DFT results

* VWO5 in I4mm, on the lattice of HfWO5: DFT (PBE) electronic density of states at the Fermi level N(E_F) 0.367 states/eV per atom, spin polarization near the Fermi level 96.17 %, maximum local spin moment 0.953 Bohr magnetons
* SnSi2O6 in C222: mBJ computed lowest direct band-gap energy E_dir 5.481 eV
* O1 P1 Sb1 Zn1 in P4/nmm, no. 129, at a pressure of 3 GPa: DFT (LDA) volume per atom 15.1 Å³/atom
* CsCl-type SiRu: DFT (PBE) incompressibility 255 GPa